compound	case	theory	remark	result
Si(100)-(2×1), with one F on each dimer atom	etch step (*Ge)SiF3 + *Ge-F → *Ge + *Ge + SiF4(g) (SiF4 leaving, with a neighbour's F; once the site has reacted with 2 F2; Ge in place of three of the site's Si neighbours), 1.18 nm² cell	HSE06-D3(BJ)//r2SCAN+rVV10 with a ωB97M-V cluster correction	r2SCAN+rVV10 missed its lab check on barriers	barrier height 0.65 eV; transition-state energy relative to the adsorbed products 0.94 eV
SiO2(101) surface (α-cristobalite) bearing 4.9 OH/nm² as single silanols	reaction Hf-O-H* + InMe3 → Hf-O-InMe2* + CH4 (next cycle's ligand exchange; following O-H* + HfCl4 → O-HfCl3* + HCl and then O-HfCl3* + H2O → O-HfCl2(OH)* + HCl and then O-HfCl2(OH)* + H2O → O-HfCl(OH)2* + HCl and then O-HfCl(OH)2* + H2O → O-Hf(OH)3* + HCl; the grafted Hf is bonded to one O and one OH of the surface), 1.63 nm² simulation cell	RPBE//r2SCAN+rVV10	r2SCAN+rVV10 missed its lab check on barriers	surface reaction barrier from the adsorbed reactant, E_act 0.62 eV; transition-state energy relative to the separated reactants 0.77 eV; energy barrier of the reverse surface reaction, from adsorbed products 1.42 eV; overall activation energy, largest rise from any state to a later one, with desorption included 0.77 eV